Calculated properties

## C10H16N2O7 (space group P1)
DFT-HSE06 results
computed E$_{gap}$: 4.14 eV

## Li$_{3}$CuZr$_{2}$S$_{6}$ (space group C2/m)
DFT-HSE06 results
computed E$_{gap}$: 1.39 eV

## Y$_{3}$InAl (space group Cmcm)
DFT-r2SCAN results
computed E$_{gap}$: 0.00 eV

## ScAl$_{2}$F$_{9}$ (space group P$\bar{3}$m1)
DFT-HSE06 results
computed E$_{gap}$: 9.32 eV

## Ag$_{2}$Ga$_{10}$Sn (space group Fmmm)
DFT-HSE06 results
computed E$_{gap}$: 0.00 eV

## Cs$_{4}$As$_{3}$ (space group Cmcm)
DFT-HSE06 results
computed E$_{gap}$: 0.75 eV

## Zr$_{2}$Pd$_{3}$ (space group I4/mmm)
DFT-r2SCAN results
computed E$_{gap}$: 0.00 eV

## Cs$_{2}$KFeOF$_{5}$ (space group I4mm)
DFT-HSE06 results
computed E$_{gap}$: 3.66 eV

## Au$_{4}$GaSn$_{2}$Sb (space group P2/m)
DFT-HSE06 results
computed E$_{gap}$: 0.00 eV

## Na$_{2}$ZnGeO$_{4}$ (space group Pc)
DFT-HSE06 results
computed E$_{gap}$: 4.56 eV

## Y3GeN2 (space group P63/mmc)
DFT-HSE06 results
computed E$_{gap}$: 0.00 eV

## Ga2Se3 (space group P6122)
DFT-HSE06 results
computed E$_{gap}$: 2.13 eV
experiment: Ga2Se3 (phase not stated): band gap 1.98 eV

## Mn$_{5}$O$_{9}$F (space group P1)
DFT-HSE06 results
computed E$_{gap}$: 2.18 eV

## Sc2TaN3 (space group Pnma)
DFT-HSE06 results
computed E$_{gap}$: 0.00 eV

## LiInGeO4 (space group Pnma)
DFT-HSE06 results
computed E$_{gap}$: 4.26 eV

## Ni17Ge4Se4 (space group P4mm)
DFT-HSE06 results
computed E$_{gap}$: 0.00 eV

## Ca10(AsO4)6S (space group P-3)
DFT-HSE06 results
computed E$_{gap}$: 4.44 eV

## Th3PuO8 (space group R-3m)
DFT-HSE06 results
computed E$_{gap}$: 2.53 eV

## K$_{2}$Pt(NO$_{2}$)$_{3}$Cl$_{3}$ (space group P2$_{1}$/m)
DFT-r2SCAN results
computed E$_{gap}$: 3.11 eV

## KMgP (space group P4/nmm)
DFT-HSE06 results
computed E$_{gap}$: 2.50 eV

## NaNp$_{2}$F$_{9}$ (space group Pnma)
DFT-r2SCAN results
computed E$_{gap}$: 1.42 eV

## K2BaO2 (space group P-3m1)
DFT-HSE06 results
computed E$_{gap}$: 3.76 eV

## TlInBrCl (space group R3m)
DFT-HSE06 results
computed E$_{gap}$: 2.19 eV

## TlBa$_{2}$SbO$_{6}$ (space group Fm$\bar{3}$m)
GW (G₀W₀@HSE06) results
computed E$_{gap}$: 1.74 eV